DFT results

Task: estimate the DFT (r2SCAN) result for LuPt$_{2}$In in P6$_{3}$/mmc, #194.
Answer: shear modulus μ 43 GPa and Young's modulus 116 GPa

Task: estimate the r²SCAN+rVV10 result for CsRbIn$_{2}$Te$_{4}$ in P4/nbm, #125.
Answer: shear modulus μ 12 GPa and Young's modulus 30 GPa